Calculated properties

Q: What does r2SCAN+rVV10 give for UPtCsTe₃ [Cmcm]?
A: The bandgap calculated with spin–orbit coupling (SOC) is 0.00 eV.

Q: What does r2SCAN give for PtTi₃C [Imma]?
A: The bandgap calculated with spin–orbit coupling (SOC) is 0.00 eV.

Q: What does r2SCAN give for BaAu2ZnSn [I-4m2]?
A: The bandgap calculated with spin–orbit coupling (SOC) is 0.00 eV.

Task: estimate the r2SCAN result for Sn₆CaSr₂ [C2/m].
Answer: bandgap calculated with spin–orbit coupling (SOC) 0.00 eV

Task: estimate the r2SCAN result for GaIrSc₂ [Fm-3m].
Answer: bandgap calculated with spin–orbit coupling (SOC) 0.00 eV

Q: What does r2SCAN give for GaMn₄Ta [F-43m]?
A: The bandgap calculated with spin–orbit coupling (SOC) is 0.00 eV.

Task: estimate the r2SCAN result for Sn₃Ag₄Sr₂Ge [P-4m2].
Answer: bandgap calculated with spin–orbit coupling (SOC) 0.00 eV

Task: estimate the r2SCAN result for Hf4NiSi [P4/mcc].
Answer: bandgap calculated with spin–orbit coupling (SOC) 0.00 eV

Task: estimate the r2SCAN result for Au₄Mg₄Ca₃ [Immm].
Answer: bandgap calculated with spin–orbit coupling (SOC) 0.00 eV

Task: estimate the r2SCAN+rVV10 result for TaCr₂S₆ [C2/m].
Answer: bandgap calculated with spin–orbit coupling (SOC) 0.00 eV

Task: estimate the r2SCAN result for Ru₄VTa₅ [P4/mmm].
Answer: bandgap calculated with spin–orbit coupling (SOC) 0.00 eV

Q: What does HSE06 give for InSbTe₄ [C2/m]?
A: The bandgap calculated with spin–orbit coupling (SOC) is 0.00 eV.

Task: estimate the r2SCAN result for Au₆CaBa₁₂ [Im-3].
Answer: bandgap calculated with spin–orbit coupling (SOC) 0.00 eV

Task: estimate the HSE06 result for InSc₂S₄ [Fd-3m].
Answer: bandgap calculated with spin–orbit coupling (SOC) 0.00 eV

Task: estimate the r2SCAN+rVV10 result for Hg₂FrF₇ [Cmmm].
Answer: bandgap calculated with spin–orbit coupling (SOC) 0.00 eV

Q: What does r2SCAN give for Sc2PtAlS [P4/nmm]?
A: The bandgap calculated with spin–orbit coupling (SOC) is 0.00 eV.

Task: estimate the HSE06 result for Bi₂InBa₂ [Cmc2₁].
Answer: bandgap calculated with spin–orbit coupling (SOC) 0.00 eV

Task: estimate the r2SCAN result for BiNi₂SrSb [P2₁/m].
Answer: bandgap calculated with spin–orbit coupling (SOC) 0.00 eV

Task: estimate the HSE06 result for ZnAuCs₂O [P2₁/m].
Answer: bandgap calculated with spin–orbit coupling (SOC) 0.00 eV

Q: What does r2SCAN+U+rVV10 give for NiRb₂I₅ [I4mm]?
A: The bandgap calculated with spin–orbit coupling (SOC) is 0.00 eV.

Q: What does r2SCAN give for ZnPtIr₂Sc₄ [R-3m]?
A: The bandgap calculated with spin–orbit coupling (SOC) is 0.00 eV.

Task: estimate the r2SCAN result for Ti4TaZn3 [P4/mmm].
Answer: bandgap calculated with spin–orbit coupling (SOC) 0.00 eV

Q: What does r2SCAN give for Ga₄Au₃Ca₂Ge [P-4m2]?
A: The bandgap calculated with spin–orbit coupling (SOC) is 0.00 eV.

Q: What does HSE06 give for W₂Ca₃N₆ [I4/mmm]?
A: The bandgap calculated with spin–orbit coupling (SOC) is 0.00 eV.